Calculated properties

Formula & Case & Functional & Remark & Lowest-energy charge state with the Fermi level at the GaN valence band edge [e] & Stable charge state for the Fermi level at the GaN conduction band minimum [e] \\
\hline
nitrogen vacancy near the Si3N4/GaN(1-100) interface & d = 4.4 Å from interface 2 into GaN, NN: 4 Ga & TASK & one site in one model; shallow levels aren't counted & 1 & -1 \\
Fe on Ga's site with added H near the interface of Al2O3 on GaN(0001) & in the GaN, 3.4 Å away from interface 1 with Al2O3, gallium face (0001) & HSE06 & one site in one model; shallow levels aren't counted; the passivant doesn't stay bonded at the defect; its depth differs with its charge & 1 & 0.00 \\
Ga-site vacancy with H added, near the interface of SiO2 on the polar faces of GaN & 3.3 Å into the GaN from interface 1, the Ga face, (0001), of GaN against SiO2 & TASK & one site in one model; shallow levels aren't counted & 0.00 & -2 \\